formula, space group, theory, magnetic moment [μB per atom]
RbCa8Ga9Ta2WSi6O42, C2, PBEsol, 0.00
L12 Pt3Pb, Pm-3m, r2SCAN, 0.00
WMo2O6, P42/mnm, r2SCAN+U+rVV10, 0.00
Nb3Cu2Tl2, P2/m, r2SCAN, 0.00
K2Ag, P63/mmc, r2SCAN+rVV10, 0.00
La4SiTe3, Pm-3m, r2SCAN+rVV10, 0.00
Mo3As5Te2, I4/mmm, r2SCAN+rVV10, 0.00
NbNCl2, C2/m, r2SCAN+rVV10, 0.00
molybdenum monoboride (MoB), Pnma, r2SCAN, 0.00
InAlSb2, Pmc21, r2SCAN+rVV10, 0.00
Ca2U3O4Cl14, P-1, r2SCAN+rVV10, 0.00
Sr16Sn7TeO32, P2/m, r2SCANh, 0.00